With SevenNet-0 (machine-learned potential), we obtain for iron(III) telluride in R-3 (remark: without LO-TO splitting) a highest Γ-point phonon frequency of 171 cm⁻¹.
Calculations on AuAg2Sn4 in C2/m with DFT-PBEsol (remark: without LO-TO splitting) yield a highest Γ-point phonon frequency of 148 cm⁻¹.